Computed values

crystal & space group & system & method & remark & log₁₀(N$_{vac}$/N$_{host}$) for a trapped P fraction of 0.5 at T = 100 °C & log₁₀(N$_{vac}$/N$_{host}$) for a trapped P fraction of 0.5 at T = 400 °C & log₁₀(N$_{vac}$/N$_{host}$) for a trapped P fraction of 0.5 at T = 800 °C \\
\hline
AlN$_2$Ti & I4$_1$/amd, #141 & P trapped at a vacancy of Al & r2SCAN+rVV10 on rescaled r2SCAN geometries & not checked against measurements; the small cell strains the interstitial, raising its energy; the lone vacancy reconstructs, with one Ti atom moved from its own site to a site of Al & -52.2 & -29.1 & -18.4 \\